Computed values

Formula  measured  Method  Valence offset (film less substrate) [eV]  Conduction offset (film less substrate) [eV]
Cmcm CaSO4(100) on Pbcn MgTe2O5(010)  -  r2SCAN+rVV10 with HSE06 band edges  -2.34  2.60
FeS$_{2}$(100)/HfGeTe$_{4}$(010) junction  -  r2SCAN+rVV10 with HSE06 band edges  -1.35  0.234
P-3m1 MgCl2(0001) on P63/mmc InSe(0001)  -  r2SCAN+rVV10 with HSE06 band edges  -3.25  2.63
NaF(100)/RbF(100) junction  -  r2SCAN+rVV10 with HSE06 band edges  -0.400  0.694
Cmc21 Al4CO4(010) on P63/mmc MoS2(0001)  -  r2SCAN+rVV10 with HSE06 band edges  -2.78  0.984
CaZrO$_{3}$(010)/monoclinic Al$_{2}$O$_{3}$(100) junction  -  r2SCAN+rVV10 with HSE06 band edges  -0.165  -1.17
SrHfO$_{3}$(010)/AgLaOS(001) junction  -  r2SCAN+rVV10 with HSE06 band edges  -1.51  1.84
AlAs(110)/Ge(110) junction  the interface of Ge with AlAs: valence band offset 0.95 eV (in size, photoemission), conduction band offset 0.67 eV (in size, average, amorphous or crystalline Ge on AlAs and AlAs on Ge(100), photoemission)  r2SCAN+rVV10 with HSE06 band edges  -1.29  0.0192
cubic ZnS(110)/BiAlO$_{3}$(11$\bar{2}$0) junction  -  r2SCAN+rVV10 with HSE06 band edges  1.40  1.12
PbS(100)/CsF(100) junction, fit 2  -  r2SCAN+rVV10 with HSE06 band edges  3.42  -3.48
CaWO$_{4}$(112)/Ca$_{2}$V$_{2}$O$_{7}$(101) junction  -  r2SCAN+rVV10 with HSE06 band edges  -0.449  0.622
SnF$_{3}$(111)/SrAu$_{2}$O$_{4}$(100) junction  -  r2SCAN+rVV10 with HSE06 band edges  -0.341  0.502
MgO(100)/CdGeAs$_{2}$(100) junction  -  r2SCAN+rVV10 with HSE06 band edges  -2.99  3.25
Pnma LaYO3(100) on I-42d CuInSe2(110)  -  r2SCAN+rVV10 with HSE06 band edges  -1.98  3.63
HgCdO$_{2}$(11$\bar{1}$)/Ca$_{2}$V$_{2}$O$_{7}$(100) junction, fit 2  -  r2SCAN+rVV10 with HSE06 band edges  2.30  -0.362
Si(110)/trigonal Si$_{3}$N$_{4}$(10$\bar{1}$0) junction  the interface of Si with Si3N4 (amorphous): valence band offset 2 eV (Si's edge is the higher, film, approximate), conduction band offset 2 eV (Si3N4's edge is the higher, film, high-field injection and XPS)  r2SCAN+rVV10 with HSE06 band edges  1.64  -3.39